Simulation summary

ordered PbZr0.5Ti0.5O3 (space group Pmm2, No. 25), (001) plane strained biaxially by +3.6%, remaining dimensions unchanged / SevenNet-l3i5 (machine-learned potential) / E(ε) − E(0): 29.18 meV/atom / average of the two in-plane principal stresses (tension taken as positive): 8.222 GPa
FeZnSSe (space group Cm, No. 8), (001)-plane biaxial strain: +2.4% / CHGNet 0.3.0 (machine-learned potential) (remark: doubtful) / E(ε) − E(0): 3.799 meV/atom / average of the two in-plane principal stresses (tension taken as positive): 1.348 GPa
ordered W0.5Mo0.5N (space group P-3m1, No. 164), +1.8% shear, axes [0001] and [11-20] / PET-OMat-S (machine-learned potential) / E(ε) − E(0): 3.013 meV/atom / shear stress σ_s: 5.162 GPa
Nd2BiO2 (space group I4/mmm, No. 139), (001)-plane biaxial strain: +2% / SevenNet-l3i5 (machine-learned potential) / E(ε) − E(0): 8.636 meV/atom / average of the two in-plane principal stresses (tension taken as positive): 2.949 GPa
Bi3Sb (space group R3m, No. 160), (0001)-plane biaxial strain: +1.5% / PBEsol+D3(BJ) / E(ε) − E(0): 4.161 meV/atom / average of the two in-plane principal stresses (tension taken as positive): 1.277 GPa
Na3HfF8 (space group Cmcm, No. 63), (010) plane strained biaxially by -4.5%, remaining dimensions unchanged / GGA-PBE / E(ε) − E(0): 18.29 meV/atom / average of the two in-plane principal stresses (tension taken as positive): -3.912 GPa
ordered Mg1.5Cd0.5NI (space group Cmm2, No. 35), uniaxial ε_[010] = +2.4%, ε_⊥ = 0 / GGA-PBEsol / E(ε) − E(0): 4.756 meV/atom / axial stress under uniaxial loading (tensile positive): 2.874 GPa
MnGeN2 (manganese germanium nitride) (space group P3m1, No. 156), (0001) plane strained biaxially by +2%, remaining dimensions unchanged / SevenNet-0 (machine-learned potential) (remark: not the ground state) / E(ε) − E(0): 5.219 meV/atom / average of the two in-plane principal stresses (tension taken as positive): 3.423 GPa
TiO2 (titanium dioxide) (space group P3_221, No. 154), (11-20)-plane biaxial strain: +1.2% / PET-OMAD-S (machine-learned potential) / E(ε) − E(0): 1.467 meV/atom / average of the two in-plane principal stresses (tension taken as positive): 1.029 GPa
Si2CGe (space group R3m, No. 160), (0001)-plane biaxial strain: +3% / PET-OMat-S (machine-learned potential) / E(ε) − E(0): 18.02 meV/atom / average of the two in-plane principal stresses (tension taken as positive): 5.807 GPa
Au3PdCu4Sn4 (space group Amm2, No. 38), uniaxial strain ∥ [100]: -2.25% / rSCAN (remark: doubtful) / E(ε) − E(0): 4.398 meV/atom
W3Mo3Co7 (space group R3m, No. 160), uniaxial strain ∥ [0001]: +1% / PET-OMat-S (machine-learned potential) / E(ε) − E(0): 1.536 meV/atom / axial stress under uniaxial loading (tensile positive): 3.800 GPa
Cd3Br4Cl2 (space group P-1, No. 2), (100)-plane biaxial strain: -3.6% / MACE-MPA-0+D3(BJ) (machine-learned potential) / E(ε) − E(0): 13.97 meV/atom / average of the two in-plane principal stresses (tension taken as positive): -2.406 GPa
LuBa2Cu3O6 (space group P4/mmm, No. 123), uniaxial strain ∥ [001]: +1.6% / r²SCAN / E(ε) − E(0): 0.974 meV/atom / axial stress under uniaxial loading (tensile positive): 1.665 GPa
ordered InP0.25As0.25Sb0.5 (space group P3m1, No. 156), (0001)-plane biaxial strain: -2.25% / GGA-PBEsol / E(ε) − E(0): 11.49 meV/atom / average of the two in-plane principal stresses (tension taken as positive): -2.519 GPa
NbAs (niobium arsenide) (space group I4_1md, No. 109), (001)-plane biaxial strain: -2% / WC / E(ε) − E(0): 13.94 meV/atom / average of the two in-plane principal stresses (tension taken as positive): -6.382 GPa
ordered InP0.6As0.4 (space group Cm, No. 8), uniaxial strain ∥ [010]: +1.2% / GFN1-xTB (tight binding) / E(ε) − E(0): 0.713 meV/atom / axial stress under uniaxial loading (tensile positive): 0.703 GPa
wurtzite MgTe (space group P63mc), +1% biaxial strain in the (0001) plane / GGA-PBE / E(ε) − E(0): 1.230 meV/atom / average of the two in-plane principal stresses (tension taken as positive): 0.583 GPa
wurtzite BeTe (space group P63mc), +0.75% uniaxial strain along [11-20] / GFN1-xTB (tight binding) / E(ε) − E(0): 0.572 meV/atom / axial stress under uniaxial loading (tensile positive): 1.127 GPa
ordered Sb2S1.5Se0.5Te, free-standing 2D crystal, ε_yy = +2.4%, other strain components zero, y in-plane and ⊥ shortest lattice vector / GGA-PBEsol / E(ε) − E(0): 3.087 meV/atom / σ_2D (uniaxial, tensile positive): 1.409 N/m
Ni5Al3 (space group Cmmm, No. 65), (001) plane strained biaxially by -3%, remaining dimensions unchanged / PET-OMat-S (machine-learned potential) / E(ε) − E(0): 27.89 meV/atom / average of the two in-plane principal stresses (tension taken as positive): -13.84 GPa
CuPt-ordered Ga0.5Al0.5As, uniaxial strain ∥ [0001]: -4.5% / GGA-PBEsol / E(ε) − E(0): 18.65 meV/atom / axial stress under uniaxial loading (tensile positive): -5.683 GPa
α-quartz silica (space group P3_221, No. 154), uniaxial ε_[0001] = +3%, ε_⊥ = 0 / PET-MAD-S 1.6 (machine-learned potential) / E(ε) − E(0): 3.699 meV/atom / axial stress under uniaxial loading (tensile positive): 3.069 GPa
SnSi2CGe2 (space group Imm2, No. 44), (010) plane strained biaxially by +2.4%, remaining dimensions unchanged / PET-OMAD-S (machine-learned potential) / E(ε) − E(0): 13.73 meV/atom / average of the two in-plane principal stresses (tension taken as positive): 4.626 GPa